cubic AlOs [Pm-3m, no. 221], one C atom captured by the Os monovacancy, C with 2 Al and 3 Os neighbors
functional: r²SCAN
shortest C-Al interatomic distance: 1.92 angstrom
shortest C-Os interatomic distance: 1.97 angstrom
shortest distance from C to the ideal lattice position of a remaining Al atom: 1.50 angstrom
separation between the carbon atom and the closest vacant osmium lattice site: 2.2 angstrom

tetragonal Al2Cu [I4/mcm, no. 140], C_i defect, theta-phase crystal structure, 96 atomic sites per supercell
functional: r²SCAN
shortest C-Al interatomic distance: 1.96 angstrom
coordination number of C: 4
Ω_rel: 7.5 Å^3
minimum principal value of the elastic dipole tensor Pij: 4.5 eV
second-highest elastic dipole eigenvalue: 4.5 eV
largest eigenvalue of the elastic dipole tensor: 7 eV

tetragonal AlTi [P4/mmm, no. 123], C_i migration, at the highest-energy saddle point for 3D diffusion, C coordinated by 3 Al and 3 Ti
functional: r²SCAN
remark: run without spin, though r2SCAN would give the crystal moments
shortest C-Al interatomic distance: 1.89 angstrom
shortest C-Ti interatomic distance: 1.89 angstrom
d(C–nearest ideal Ti site): 1.40 angstrom
C jump distance: 2.84 angstrom

cubic AlRh [Pm-3m, no. 221], C_i defect, most favorable position, C surrounded by 2 Al and 4 Rh atoms
functional: r²SCAN
shortest C-Al interatomic distance: 1.85 angstrom
shortest C-Rh interatomic distance: 2.13 angstrom
d(C–nearest ideal Al site): 1.49 angstrom